Si substituting for Ti at the coincidence interface of C54 TiSi2(001) with Ti-terminated TiN(111), antisite density one per 1.38 nm², 7:19 coincidence cell, 4.2° rotation, TiN strained by -3.1% and -3.6%, cell setting with a shortest and c longest | DFT (r2SCAN) (remark: not checked against measurements; an idealized interface, with no sites tried inside the TiN; the host has moments that may be an artifact; the interface was relaxed in a higher electronic state; the conductor would break within itself first) | free-surface segregation energy from a substitutional site in bulk TiSi2 (negative if bound) (antisite atom on the TiN fracture surface) -3.60 eV